When a sheet of CdI2-type FeBr2 in P-3m1 (1 layer) is calculated with DFT (LDA), the density of states within about 0.2 eV of the Fermi level is 1.249 states/eV per atom, the spin polarisation near the Fermi level is -100 % and the largest spin moment on one atom is 3.331 μB. When C incorporated on the N sublattice (site 1 of 8) in InGaAl₂N₄ in Cm, no. 8 (on 1 of 16 sublattice sites) is calculated with PBEsol0, the theoretical widest gap near the Fermi level is 1.567 eV, the theoretical gap between filled and empty levels is 0.000 eV, the net spin moment of the cell is 1 μB and the largest spin moment on one atom is 0.273 μB. When the (010) surface of BaSeS in Cc (9.9 Å film) is calculated with PBE+D3 (remark: doubtful: it includes the strain energy of another functional's geometry), the surface energy is 0.66 J/m2. We ran DFT-PBEsol on the (11-20) surface of Pb2SSe in R-3m (6.4 Å film) (remark: doubtful: the cell's symmetry or starting geometry may have kept it from a lower structure) and found that its surface energy is 0.62 J/m2. We ran r²SCAN+rVV10 on Bi incorporated on the Te sublattice (site 4 of 5) in Zr₃STe₅ in P3m1, no. 156 (on 1 of 20 sublattice sites) and found that its density of states within about 0.4 eV of the Fermi level is 0.305 states/eV per atom. When the (100) surface of GaAl4P3As2 in Imm2 (4.0 Å film) is calculated with HSE06@PBE, the theoretical band gap is 2.82 eV. When the (010) surface of Fe3CoPdNi in Cm (7.2 Å film) is calculated with DFT-PBEsol, the mean distance to the nearest neighbour is 2.424 Å, the distance between the film's outermost nuclei is 5.582 Å and the shortest distance between two atoms is 2.375 Å. We ran PBE+D3(BJ) on a sheet of 1T-TiTe2 in P-3m1 (2 layers) and found that its cleavage energy is 0.66 J/m2. We ran revTPSS on LaYAlGaO₆ in R3, no. 146 and found that its theoretical widest gap near the Fermi level is 4.639 eV and its theoretical gap between filled and empty levels is 4.639 eV. When the (112̄0) face of rhombohedral germanium telluride (4.2 Å slab) is calculated with DFT (LDA) (remark: doubtful: it includes the strain energy of another functional's geometry), the surface energy is 0.40 J/m2. When the (100) face of TaPO₅ in P4/nmm, no. 129 (16.2 Å slab) is calculated with DFT-PBEsol, the surface energy is 1.35 J/m2. We ran rSCAN on the (112̄0) face of HfSe in P6̄m2, no. 187 (7.0 Å slab) and found that its electron affinity is 3.54 eV. We ran DFT-PBEsol on Fe₂Co₃ZnO₈ in Imm2, no. 44 and found that its formation energy is -1.24 eV/atom. We ran DFT-PBE on the (100) face of MnP-type zirconium monotelluride (14.8 Å slab) and found that its mean distance to the nearest neighbour is 2.915 Å, its distance between the film's outermost nuclei is 14.31 Å and its shortest distance between two atoms is 2.867 Å. We ran HSE06@PBE on Pb₂Si₃C₅ in C2, no. 5 and found that its theoretical widest gap near the Fermi level is 2.457 eV and its theoretical gap between filled and empty levels is 2.457 eV. When a sheet of Y2C2IBr is calculated with DFT (LDA), the density of states within about 0.4 eV of the Fermi level is 0.262 states/eV per atom.